DFT results

At the r2SCAN+rVV10 level, a free-standing (101) film of 6 cation layers cut from tetragonal (P42/nmc) ZrO2 (indexed on a 3.6 × 3.6 × 5.2 Å cell, bare, doped with 1 Nb for Zr and 1 N for O per 45 Å² cell, dopants in the middle layers) (remark: not checked against measurements) shows a distance between the closest pair of Nb and N atoms of 1.87 Å and an average bond vector change in regions remote from the dopants of 0.05 Å.